Calculated properties

Na2CuAsS4 (I-42m) | DFT-PBEsol (remark: doubtful: the cell is unstable against strain in DFT) | elastic constant C11: 53.11 GPa | elastic constant C12: 42.09 GPa | elastic constant C13: 30.27 GPa | elastic constant C33: 76.99 GPa | elastic constant C44: -6.18 GPa
W3Mo3Al2 (Pmm2) | MACE-MPA-0 (machine-learned potential) | energy of formation: -0.17 eV per atom